| Formula | Symmetry | Theory | Result |
|---|---|---|---|
| VCr$_{2}$MnO$_{6}$ | P1 | hybrid DFT (HSE06) | largest unsigned sphere-projected magnetic moment among manganese sites 4.03 μ_B; largest unsigned sphere-projected magnetic moment among chromium sites 2.45 μ_B; largest unsigned sphere-projected magnetic moment among vanadium sites 0.84 μ_B |
| TiVB4 | P6/mmm | DFT (r2SCAN) | modulus of rigidity 262 GPa; elastic modulus (E) 598 GPa; Poisson ratio (ν) 0.14; crystallographic density D$_{x}$ 4.84 g/cm^3; bulk modulus under hydrostatic loading 274 GPa; universal elastic anisotropy (A$_{U}$) 0.12 |
| PbFr$_{2}$F$_{6}$ | P$\bar{3}$m1 | r2SCAN shifted to the HSE06 gap+SOC | RI (long-wavelength limit) 1.59; high-frequency dielectric constant 2.52; refractive index at 589 nm 1.61; zero-frequency electronic birefringence Δn(0) 0.016; birefringence (λ = 589 nm) 0.016; Abbe value 49 |
| zirconium silicon telluride (ZrSiTe) | P4/nmm | r2SCAN+rVV10 | zirconium 4d density of states at the Fermi energy per eV per zirconium atom 0.35; silicon 3p density of states at the Fermi energy per eV per silicon atom 0.12; tellurium 5s density of states at the Fermi energy per eV per tellurium atom 0.006; tellurium 5p density of states at the Fermi energy per eV per tellurium atom 0.10 |
| HfSc$_{2}$Cs$_{2}$Se$_{6}$ | C2/m | DFT (r2SCAN) | electronic band gap at the r2SCAN level without SOC 1.52 eV |
| C$_{10}$H$_{11}$BrClNO$_{3}$ | P2$_{1}$ | r2SCAN+rVV10 | average Bader charge of C 0.33 e; average Bader charge of H 0.16 e; average Bader charge of O -1.17 e; average Bader charge of N -1.31 e; average Bader charge of Br -0.06 e; average Bader charge of Cl -0.23 e |
| In$_{3}$Ag$_{2}$La | Immm | DFT (r2SCAN) | plasma energy 3.19 eV; v$_{F}$,rms 4.69 ×10⁵ m/s; resistivity–mean free path product (ρλ) 25.3 ×10⁻¹⁶ Ω m²; smallest intraband plasma frequency 2.76 eV; Drude plasma energy (maximum over directions) 3.86 eV; figure of merit ρλ along the optimal transport axis 18.3 ×10⁻¹⁶ Ω m² |
| FeSi$_{4}$As$_{4}$ | P1 | r2SCAN+SOC | spin splitting of the valence band 7 meV; spin-splitting parameter α of the valence band 0.15 eV Å; spin-splitting energy ΔE (CB) 3 meV |
| Ir$_{2}$Ni$_{2}$V | C2/m | DFT (r2SCAN) | V$_{zz}$ at the V nucleus 2.80 ×10²¹ V/m²; quadrupole asymmetry parameter for vanadium 0.14; V quadrupolar coupling constant C$_{Q}$ (absolute value) 3.53 MHz; highest-frequency V NQR line 0.754 MHz; V$_{zz}$ at the Ni nucleus 0.99 ×10²¹ V/m²; quadrupole asymmetry parameter for nickel 0.33 |
| CoV2S6 | C2/m | r2SCAN+rVV10 | average Bader charge of Co 0.65 e; average Bader charge of V 1.56 e; average Bader charge of S -0.63 e |
| LaTeBr | Pnma | r2SCAN+rVV10 shifted to the HSE06 gap | RI (long-wavelength limit) 2.76; high-frequency dielectric constant 7.62; refractive index at 589 nm 3.14; zero-frequency electronic birefringence Δn(0) 0.101; birefringence (λ = 589 nm) 0.228; direct-transition absorption onset at α = 1 × 10⁴ cm⁻¹ 2.23 eV |
| HfCr$_{2}$CaO$_{6}$ | R3 | r2SCAN+SOC | MCA constant -0.068 MJ/m³; E$_{MCA}$ -0.023 meV per magnetic atom |
| CrNi4Zn3 | P4/mmm | DFT (r2SCAN) | magnetization M 0.0 Bohr magnetons per atom |
| Al$_{3}$CuPt$_{2}$Zr$_{3}$ | P$\bar{6}$2m | DFT (r2SCAN) | spectral width of the hyperbolic regime 0.03 eV; ⟨ε$_{2}$^inter⟩ (800–2500 nm) 42 |
| YMnZn11 | C2/m, no. 12 | DFT (r2SCAN) | modulus of rigidity 57.9 GPa; elastic modulus (E) 144 GPa; Poisson ratio (ν) 0.24; crystallographic density D$_{x}$ 7.23 g/cm^3; bulk modulus under hydrostatic loading 92.1 GPa; universal elastic anisotropy (A$_{U}$) 0.28 |
| B$_{8}$S$_{16}$ | P2$_{1}$/c | r2SCAN+rVV10 | enthalpy of formation -0.4 eV atom⁻¹ |